| crystal | space group | system | method | remark | substitution energy [eV] |
|---|---|---|---|---|---|
| beta-CaB2H8 | P42/m, No. 84 | barium substitutional on calcium (BaCa), 1 of 4 replaced | DFT-r2SCAN | - | -0.36 |
| FeSi-type RuSi | - | molybdenum substitutional on silicon (MoSi), 1 of 16 replaced | MACE-MPA-0 (machine-learned potential) | - | 1.93 |
| tetragonal BeAg2GeSe4 | I-4, No. 82 | bismuth substitutional on selenium (BiSe), 1 of 16 replaced | DFT-PBEsol | doubtful | 1.89 |
| hexagonal Nb3Te4 | P63/m, No. 176 | magnesium substitutional on niobium (MgNb), 1 of 18 replaced | DFT-HSE06 | - | 0.36 |
| indium(III) nitride (InN) | F-43m | Er at the In position, 1 in every 16 substituted | PET-OMat-S (machine-learned potential) | - | -3.16 |
| orthorhombic LaInOSe2 | Aem2, No. 39 | yttrium substitutional on lanthanum (YLa), 1 of 8 replaced | DFT-PBEsol | - | 0.18 |
| rhombohedral La8GeP3Te4 | R-3m, No. 166 | sulfur substitutional on tellurium (STe) (site 1 of 2), 1 of 8 replaced | PET-MAD-S 1.6 (machine-learned potential) | - | -0.86 |
| tetragonal Sc2RuZn4 | P4/nmm, No. 129 | cadmium substitutional on zinc (CdZn), 1 of 16 replaced | BEEF-vdW | doubtful: it includes the strain energy of another functional's geometry | 0.59 |
| monoclinic In2Ga2NSb3 | C2, No. 5 | sulfur substitutional on nitrogen (SN), 1 of 4 replaced | PET-OMAD-S (machine-learned potential) | - | -1.06 |
| monoclinic ordered Sr4.5Ca0.5Si3 | C2/m, No. 12 | barium substitutional on strontium (BaSr) (4-fold site), 1 of 18 replaced | DFT-r2SCAN | - | 0.31 |
| trigonal Bi2SSeCl2 | P3m1, No. 156 | yttrium substitutional on bismuth (YBi) (next to 3 Cl and 3 Se), 1 of 8 replaced | rVV10 | - | -4.37 |
| rhombohedral Sc4Rh2PdZn | R-3m, No. 166 | tantalum substitutional on scandium (TaSc) (next to 1 Pd, 4 Rh and 3 Zn), 1 of 16 replaced | DFT-PBEsol | - | 1.32 |
| vacancy-ordered double perovskite Cs2TeBr6 | - | sulfur substitutional on bromine (SBr), 1 of 24 replaced | DFT-r2SCAN | - | 2.22 |
| orthorhombic Pb3O4 | Pbam, No. 55 | phosphorus substitutional on oxygen (PO) (3-fold site), 1 of 16 replaced | DFT-HSE06 | - | 3.96 |
| c-Zr3N4 | - | lead substitutional on zirconium (PbZr), 1 of 12 replaced | DFT-r2SCAN | - | 7.74 |
| tetragonal Cu2ZnGeTe4 | I-4, No. 82 | phosphorus substitutional on copper (PCu) (site 2 of 2), 1 of 8 replaced | DFT-HSE06 | - | 3.23 |
| cubic Pd7Sn | Fm-3m, No. 225 | antimony substitutional on tin (SbSn), 1 of 4 replaced | DFT-PBEsol | - | 0.31 |
| In5P3S3 | Pm | Pb substituting for In (next to 1 P and 3 S), 1 in 15 | vdW-DF2 | doubtful: it includes the strain energy of another functional's geometry | 1.05 |
| orthorhombic Zr4CoNi3 | Pmm2, No. 25 | hafnium substitutional on zirconium (HfZr) (next to 4 Co and 3 Ni), 1 of 16 replaced | DFT-HSE06 | doubtful: it includes the strain energy of another functional's geometry | -0.06 |
| trigonal Nb2C | P-3m1, No. 164 | yttrium substitutional on niobium (YNb), 1 of 18 replaced | r2SCAN+D3(BJ)-ATM | - | 1.58 |
| CoPt3 | Pm-3m | Cd substituting for Pt, 1 in 24 | DFT-PBEsol | - | 0.20 |
| MnPdTe2 | R3m | P substituting for Te (next to 3 Mn and 1 Pd), 1 in 14 | MACE-MPA-0 (machine-learned potential) | doubtful: it includes the strain energy of another functional's geometry | 0.30 |
| tetragonal AlN | P42/mnm, No. 136 | scandium substitutional on aluminum (ScAl), 1 of 32 replaced | DFT-PBEsol | - | -0.08 |
| tetragonal Hf2Si | I4/mcm, No. 140 | arsenic substitutional on silicon (AsSi), 1 of 8 replaced | PET-OMat-S (machine-learned potential) | - | -0.28 |
| Y3ZnN | Pnma | Cu substituting for Zn, 1 in 8 | DFT-r2SCAN | - | 0.57 |
| monoclinic Zn2SiF8 | C2/m, No. 12 | oxygen substitutional on fluorine (OF) (2-fold site), 1 of 24 replaced | TM | doubtful: it includes the strain energy of another functional's geometry | 3.24 |
| RbGaSbH | P3m1 | Bi substituting for Sb, 1 in 9 | PET-MAD-S 1.6 (machine-learned potential) | - | 0.31 |
| stannite Cu2HgSnS4 | - | germanium substitutional on copper (GeCu), 1 of 8 replaced | PET-OMAD-S (machine-learned potential) | - | 1.50 |
| trigonal SiC | P3m1, No. 156 | sulfur substitutional on carbon (SC) (site 2 of 5), 1 of 20 replaced | DFT-r2SCAN | doubtful: the cell, or its vacuum, may be too small for this result | 2.67 |
| V2MoAu | P4/mmm | Hg substituting for Au, 1 in 8 | MACE-MPA-0 (machine-learned potential) | - | 0.63 |
| tetragonal Mg6ZnGa | I4/mmm, No. 139 | lithium substitutional on gallium (LiGa), 1 of 5 replaced | DFT-PBEsol | doubtful | 0.05 |
| tetragonal CaNb2Ir2 | I4/mmm, No. 139 | tantalum substitutional on niobium (TaNb), 1 of 10 replaced | DFT-r2SCAN | - | -0.12 |